Compound, Space group, System, Theory, Remark, Result
a-InGaZnO (In:Ga:Zn = 1:3:6), -, "Zn atom (neighbours O at 1.92, 2.03 and 2.06 Å; H at 1.70 Å; nearest metal Zn at 3.16 Å; 1.7 Å from the defect) at an O vacancy holding one H (charge 0; as H on metal; the missing O was bonded to 4 Zn; nearest metals Zn at 2.0 Å, Zn at 2.0 Å, Zn at 2.0 Å, Zn at 2.2 Å and Zn at 3.2 Å)", HSE06 on r2SCAN geometries, not checked against measurements; a learned potential made the glass; it may ionize in a larger cell; the isotropic part lacks core polarization; this form is never the stable one in HSE06, isotropic ⁶⁷Zn hyperfine coupling 27.9 MHz; principal ⁶⁷Zn hyperfine value (smallest in size) 26.0 MHz; principal ⁶⁷Zn hyperfine value (middle in size) 26.1 MHz; principal ⁶⁷Zn hyperfine value (largest in size) 31.6 MHz
first transition state in the aqueous oxidation of the Si-Si bond of Si(SiH3)F2-SiH3 (a cluster model of silicon) by H2O2 with HF, -, "3 further explicit waters, etchant at 1 mol/L, its parts already together, multistep oxidation; at this point: Si-O forms and H transfer", B3LYP-D4/C-PCM, -, Si-Si distance (bond to the leaving group) 2.354 Å; magnitude of the imaginary frequency 474 cm-1; Si-O distance (forming bond) 2.011 Å; angle between the forming bond and the bond to the leaving group 89 degrees
amorphous form of InGaZnO4, -, "In atom (bonded to 5 O and 1 H; to 6 O without the defect; 2.33 Å from the defect) at an O vacancy holding one H (charge -1; as H on metal; the missing O was bonded to 3 In and 1 Zn; nearest metals Zn at 1.6 Å, In at 1.9 Å, In at 2.4 Å, In at 2.4 Å and Ga at 3.5 Å)", HSE06 on r2SCAN geometries, "such values missed their lab check, which had only other elements; a learned potential made the glass; metals trap two of the electrons, and in HSE06 such forms are almost never as stable as charge +1", quadrupole coupling C_Q of ¹¹⁵In -196 MHz
θ-TaN, P-6m2, O on N's site, PBEsol, a doubtful electronic state; not checked against measurements, change in formation energy at a hydrostatic volume change of -1.5% 8 meV; change in formation energy at a hydrostatic volume change of +1.5% -10 meV; change in formation energy at -2% biaxial strain in the (001) plane -45 meV; change in formation energy at +2% biaxial strain in the (001) plane 17 meV; change in formation energy at -1% strain under uniaxial stress along [100] -3 meV; change in formation energy at +1% strain under uniaxial stress along [100] 9 meV